Computed values

Formula  Space group  Theory  Formation energy [eV/atom]
La2Rh2Li  P4/mbm, #127  RPBE  -0.52
Zr2TiSiO8  Cmm2, #35  DFT (PBE)  -3.03